{"compound": "monoclinic In2GaAl2P5", "space_group": "Cm, no. 8", "method": "MACE-MPA-0 (machine-learned potential)", "volume [Å³/atom]": 23.0}